L12 TiNi3 (space group Pm-3m), element: Ni; r2SCAN, harmonic; one-dimensional root-mean-square displacement of nickel at 298 K from r2SCAN 0.064 Å
HfNi$_3$ (space group Pm$\bar{3}$m, No. 221), element: Ni; r2SCAN, harmonic; one-dimensional root-mean-square displacement of nickel at 298 K from r2SCAN 0.068 Å